PtZnSr₂O₆ (space group No. 148) by r2SCAN meta-GGA → average vibrational frequency of the strontium atoms 121 cm⁻¹, average vibrational frequency of the zinc atoms 173 cm⁻¹, average vibrational frequency of the platinum atoms 194 cm⁻¹, average vibrational frequency of the oxygen atoms 368 cm⁻¹
V₃K₂O₈ fresnoite by r2SCAN+U and HSE06 (remark: signs depend on the cell's orientation) → piezoelectric modulus e15 0.63 C/m2, piezoelectric modulus e31 0.13 C/m2, piezoelectric modulus e33 0.37 C/m2
Cr₄MnZnSe₈ (space group No. 216), 600 K by r2SCAN meta-GGA → frequency below which phonons contribute 50% of κL in 100 nm grains 56 cm⁻¹, frequency below which phonons contribute 90% of κL in 100 nm grains 123 cm⁻¹
wurtzite CdSe by r2SCAN meta-GGA → electron-phonon contribution to the band gap temperature coefficient at 300 K (fixed lattice) -0.36 meV/K, electron-phonon zero-point renormalization of the band gap (fixed lattice) -50 meV, vibrational correction to the static bandgap at 300 K without lattice expansion -138 meV
Al₂ZnSe₄ (space group No. 82) by r2SCAN meta-GGA (remark: signs depend on the cell's orientation) → linear electro-optic coefficient r41 -2.07 pm/V, linear electro-optic coefficient r63 -1.92 pm/V, linear electro-optic coefficient r51 0.24 pm/V, linear electro-optic coefficient r13 0.15 pm/V
AlB2-type Ga₂Ba by r2SCAN meta-GGA → temperature coefficient of resistivity at 300 K 0.35 % per K, electrical resistivity at 77 K 16 μΩ·cm, lowest 8 nm nanowire resistivity among the three axes at 300 K 82 μΩ·cm, current-weighted electron mean free path at 300 K 3.8 nm, Drude lifetime τD at T = 300 K 6.9 fs, electronic thermal conductivity from the Wiedemann–Franz law at 300 K 8.9 W m⁻¹ K⁻¹
MnN₄H₁₀S₂O₈ (space group No. 2) by r2SCAN+U+rVV10 → average vibrational frequency of the manganese atoms 180 cm⁻¹, average vibrational frequency of the nitrogen atoms 693 cm⁻¹, average vibrational frequency of the hydrogen atoms 1802 cm⁻¹, average vibrational frequency of the sulfur atoms 674 cm⁻¹, average vibrational frequency of the oxygen atoms 492 cm⁻¹
Ru₂SrO₆ (space group No. 162), 600 K by r2SCAN meta-GGA → phonon frequency below which 50% of the heat is carried 74 cm⁻¹, phonon frequency below which 90% of the heat is carried 273 cm⁻¹